Calculated properties

Within TM, Pd2AuZn6 (space group #189) (remark: doubtful: it includes the strain energy of another functional's geometry) is found to have a formation enthalpy of -0.27 eV/atom.
Within r²SCAN, La8AgCu2 (space group #12) is found to have a formation enthalpy of -0.11 eV/atom.
Pd4AuSn (space group #12) was studied in r2SCAN+SOC (remark: doubtful: it includes the strain energy of another functional's geometry), where its formation enthalpy equals -0.34 eV/atom.
Within r2SCAN+rVV10, Mg2CuAl (space group #99) (remark: doubtful: it includes the strain energy of another functional's geometry) is found to have a formation enthalpy of -0.05 eV/atom.
ordered PbS0.75Se0.25 (space group #59) was studied in MS0 (remark: doubtful: it includes the strain energy of another functional's geometry), where its formation enthalpy equals -0.50 eV/atom.
Within PET-OMAD-S (machine-learned potential), TiWMoAl (space group #216) is found to have a formation enthalpy of -0.10 eV/atom.
Mg4Pt2Ag (space group #166) was studied in HSE06 (remark: doubtful: it includes the strain energy of another functional's geometry), where its formation enthalpy equals -0.67 eV/atom.
Within r2SCAN+rVV10, LaO2 (space group #71) is found to have a formation enthalpy of -3.11 eV/atom.
Within LDA, Y3In3ZrTe8 (space group #166) (remark: doubtful: it includes the strain energy of another functional's geometry) is found to have a formation enthalpy of -0.90 eV/atom.
Within HSE06, NiPt3Ge2 (space group #26) is found to have a formation enthalpy of -0.46 eV/atom.
ordered Cs0.5K0.5NaTe0.75Se0.25 (space group #6) was studied in MACE-MPA-0 (machine-learned potential), where its formation enthalpy equals -1.04 eV/atom.
Within MACE-MPA-0 (machine-learned potential), Ti2Co3Pt3 (space group #166) is found to have a formation enthalpy of -0.57 eV/atom.
Within PBEsol, ordered Mg0.5Zn0.5Se (space group #26) is found to have a formation enthalpy of -0.93 eV/atom.
Within PBEsol, Cu5PdIn2SnSb (space group Pm) is found to have a formation enthalpy of -0.05 eV/atom.
Within PET-OMAD-S+D3(BJ) (machine-learned potential), Bi4Te4SeS (space group P2/m) is found to have a formation enthalpy of -0.32 eV/atom.
BeZnS2 (space group #8) was studied in BEEF-vdW (remark: doubtful: it includes the strain energy of another functional's geometry), where its formation enthalpy equals -0.97 eV/atom.